Crystal, Case, Theory, Remark, "Surface reaction energy ΔE, each adsorbate in its own cell [eV]"
reaction Sc(MeCp)* + H* → Sc* + MeCpH* on Sc/Si-terminated ScSi(010) (axes c < a < b), MeCpH: 1-methylcyclopentadiene, r2SCAN+rVV10//rev-vdW-DF2, this method puts whole depositions too far uphill, 2.02